Calculated properties

| formula | space group | theory | result |
|---|---|---|---|
| langbeinite-type Rb2Ni2(SO4)3 | - | r2SCAN+U | crystal density 3.90 g/cm³; E_hull (compound itself excluded from the hull) -10 meV per atom |
| Cd3BeTe4 | I-42m | r2SCAN | crystal density 5.61 g/cm³; E_hull (compound itself excluded from the hull) 18 meV per atom; cohesive energy Ec 2.54 eV atom⁻¹ |
| Lu2Ta3N4 | P6_3/mmc | r2SCAN | crystal density 14.12 g/cm³; E_hull (compound itself excluded from the hull) 37 meV per atom; cohesive energy Ec 7.28 eV atom⁻¹; total density of states (TDOS) at EF 0.16 per eV per atom |
| Fe4CoAlSi4 | R3m | PBEsol | crystal density 6.76 g/cm³; E_hull (compound itself excluded from the hull) 25 meV per atom; total density of states (TDOS) at EF 0.48 per eV per atom |
| SrYMgFeO6 | Pc | r2SCAN | crystal density 5.27 g/cm³; E_hull (compound itself excluded from the hull) 8 meV per atom; cohesive energy Ec 5.63 eV atom⁻¹ |
| Ag3In2O4 | R-3m | r2SCAN | crystal density 7.89 g/cm³; E_hull (compound itself excluded from the hull) 46 meV per atom; cohesive energy Ec 3.81 eV atom⁻¹; total density of states (TDOS) at EF 0.06 per eV per atom |
| Sc2O | C2/c | PBEsol | crystal density 3.88 g/cm³; E_hull (compound itself excluded from the hull) 27 meV per atom; total density of states (TDOS) at EF 0.58 per eV per atom |
| BaBiO2Br | Pnma | r2SCAN+rVV10 | crystal density 6.75 g/cm³; E_hull (compound itself excluded from the hull) 18 meV per atom; cohesive energy Ec 4.56 eV atom⁻¹ |
| LuCuAl4 | I4/mmm | r2SCAN | crystal density 5.86 g/cm³; E_hull (compound itself excluded from the hull) 25 meV per atom; cohesive energy Ec 4.13 eV atom⁻¹; total density of states (TDOS) at EF 0.21 per eV per atom |
| Ir7Pt9BeSi7 | R3m | r2SCAN | crystal density 15.46 g/cm³; E_hull (compound itself excluded from the hull) 31 meV per atom; cohesive energy Ec 6.42 eV atom⁻¹; total density of states (TDOS) at EF 0.33 per eV per atom |
| ThPo7O16 | Fm-3m | r2SCAN | crystal density 9.89 g/cm³; E_hull (compound itself excluded from the hull) 69 meV per atom; cohesive energy Ec 4.18 eV atom⁻¹ |
| RhVO4 | P2/c | SCAN | crystal density 6.14 g/cm³; total density of states (TDOS) at EF 0.05 per eV per atom |